r2SCAN+rVV10 gives Mg3InTe4 in I-42m a d_NN(Mg–Te) of 2.77 angstrom and a d_NN(In–Te) of 2.99 angstrom. r2SCAN gives BaMoN3 in C2/m a shortest N–N bond length of 1.31 angstrom, a d_NN(Mo–N) of 1.76 angstrom and a d_NN(Ba–N) of 2.66 angstrom. r2SCAN+rVV10 predicts that AgTe in Pnma has a d_NN(Ag–Te) of 2.79 angstrom. r2SCAN predicts that LaPr2SmO4Se3 in Amm2 has a d_NN(Sm–O) of 2.31 angstrom, a d_NN(La–O) of 2.32 angstrom, a d_NN(Pr–O) of 2.38 angstrom and a shortest Se–Se bond length of 2.48 angstrom. r2SCAN predicts that CsMnIO6 in P312 has a d_NN(I–O) of 1.89 angstrom, a d_NN(Mn–O) of 1.90 angstrom and a d_NN(Cs–O) of 3.05 angstrom. r2SCAN+U gives Ce2HCl3 in C2/m a d_NN(Ce–H) of 2.38 angstrom and a d_NN(Ce–Cl) of 2.86 angstrom. r2SCAN gives MnFePtGa in Imm2 a d_NN(Fe–Ga) of 2.63 angstrom, a d_NN(Mn–Fe) of 2.64 angstrom and a d_NN(Pt–Ga) of 2.64 angstrom. r2SCAN gives Ca5In4Ge in P4/mmm a d_NN(Ca–Ge) of 3.16 angstrom and a d_NN(Ca–In) of 3.29 angstrom. r2SCAN gives Ca3Ag3Al8 in Immm a d_NN(Ag–Al) of 2.64 angstrom, a shortest Al–Al bond length of 2.69 angstrom and a d_NN(Ca–Al) of 3.14 angstrom. r2SCAN gives Ba3Zn2Ga3 in Cmcm a d_NN(Zn–Ga) of 2.55 angstrom, a d_NN(Ba–Ga) of 3.36 angstrom and a d_NN(Ba–Zn) of 3.37 angstrom. r2SCAN gives V6Mo5Si in Immm a d_NN(V–Mo) of 2.58 angstrom and a d_NN(V–Si) of 2.65 angstrom. r2SCAN+U gives Rb2CoF5 in Pmmm a d_NN(Co–F) of 1.89 angstrom and a d_NN(Rb–F) of 2.94 angstrom. r2SCAN+rVV10 gives C12H20N2O5 in P-1 a d_NN(H–O) of 0.98 angstrom, a d_NN(H–N) of 1.02 angstrom, a d_NN(C–H) of 1.08 angstrom, a d_NN(C–O) of 1.25 angstrom and a d_NN(C–N) of 1.32 angstrom. r2SCAN gives Cu5Sn in C2 a shortest Cu–Cu bond length of 2.56 angstrom and a d_NN(Cu–Sn) of 2.65 angstrom. r2SCAN+U gives Tl2U3SbO12 in C2/m a d_NN(Sb–O) of 1.98 angstrom, a d_NN(U–O) of 2.06 angstrom and a d_NN(Tl–O) of 2.76 angstrom. r2SCAN+rVV10 predicts that GeSbSe in Pnna has a d_NN(Ge–Se) of 2.37 angstrom and a d_NN(Ge–Sb) of 2.65 angstrom.